DFT results

vdW-DF2 predicts that AsH3 on clean NiAl(110) (adsorbed as the whole molecule, 1.08 per square nanometre) (remark: at best metastable, as a reacted form is lower in r2SCAN+rVV10) has a closest bonding distance of adsorbate As to surface Ni of 2.51 Å.